bare Cu(111) versus methylated amorphous SiO$_2$ (a model of SiOCH), with 2.8 Si-CH$_3$ and 1.4 OH per nm², initial uptake of Si2Cl6 after the inhibitor (dimethylamino)trimethylsilane (100 Pa; a full layer wherever it stays), 10 Pa precursor partial pressure | transition-state theory on optB88-vdW//r²SCAN+rVV10 (no better than guessing on published processes) (remark: r2SCAN+rVV10 missed its lab check on sticking probabilities; first steps on ideal surfaces, not a film's selectivity; one patch of a glass that a learned potential made; the limits are for a further step that takes 1 s or no time; the slab may have a lower form; this approach missed its lab check on selectivity; uptake on Cu(111) may be too low; uptake on SiOCH may be too low) | lower bound on the uptake rate on Cu(111) relative to that on SiOCH at 550 °C, as log10: 2.4 | upper estimate of log10 of the uptake rate on Cu(111) relative to SiOCH at 550 °C: 4.5